{"compound": "Sc₃Cu₄Ge₂", "space_group": "P6̄2m, No. 189", "system": "spin polarisation off", "method": "DFT (r2SCAN)", "theoretical density [g cm⁻³]": 6.23, "crystal binding energy relative to isolated atoms [eV/atom]": 4.50, "D(E_F) [per eV per atom]": 0.478}